DFT results

At the r²SCAN level, RbHoO2 [R-3m] shows a formation energy of -3.0 eV per atom.
According to r²SCAN, tetragonal GdGa₆ [P4/nbm] has a magnetic moment of 0.0 μB per atom.